1. SiI3OCH3 adsorbed on Si-terminated NbSi2(10-12): detailed balance with unit sticking on optB88-vdW//rev-vdW-DF2 (remark: the same calculation in rev-vdW-DF2 missed its lab check on binding energies) log10 of the desorption rate constant in s⁻¹ (200 °C) 9.3, log10 of the desorption rate constant in s⁻¹ (300 °C) 10.8, log10 of the desorption rate constant in s⁻¹ (400 °C) 11.8
2. reaction Ti(CH3CH(CH2)CH3)(N(CH3)2)2Cl* → Ti(N(CH3)2)2Cl* + CH3CH(CH2)CH3* on Al-terminated γ-TiAl(110): rev-vdW-DF2 (remark: this method puts whole depositions too far uphill) reaction energy (each species adsorbed separately) -0.27 eV